Calculated properties

Compound, Space group, System, Method, Fermi contact hyperfine coupling a_iso of ¹⁷O [MHz], Anisotropic ¹⁷O hyperfine coupling constant b (A∥ = a + 2b) [MHz], Nuclear quadrupole coupling constant of ¹⁷O [MHz], net unpaired spin inside the atomic Voronoi polyhedron [electrons]
α-quartz SiO2, P3_221, "C-Al pair (C_{Si}–Al_{Si}), charge 0, spin 1/2, about C1 symmetry, nucleus: O with 2 Si at 1.61 to 1.62 Å, 2.53 Å from the atom with the most spin", PBEsol on HSE06 geometries, -12.1, -14.4, -4.38, 0.084